Q: What does r2SCAN meta-GGA give for a F–C defect pair (FO–CAl) in corundum (Al₂O₃) (charge 0, C1 symmetry)?
A: The ⟨d(C–O)⟩ over 3 O neighbors of the defect C is 1.505 Å, the ⟨d(F–Al)⟩ over 2 Al neighbors of the defect F is 1.860 Å and the net spin magnetic moment is 0 μ_B.

Q: What does PBEsol at r²SCAN's lattice give for C on Si's site next to interstitial Na in α-quartz SiO2 [P3221] (charge +1, C1 symmetry)?
A: The ⟨d(C–O)⟩ over 3 O neighbors of the defect C is 1.384 Å.

Q: What does r2SCAN meta-GGA give for interstitial C (Cᵢ) in β-Ga₂O₃ (charge +4, Cs symmetry) (remark: further local modes may be missing)?
A: The ⟨d(C–O)⟩ over 3 O neighbors of the defect C is 1.292 Å and the net spin magnetic moment is 0 μ_B.